## HfPdNiGa (F-43m)
DFT (PBEsol) results
density of states within about 0.4 eV of the Fermi level: 0.594 states/eV per atom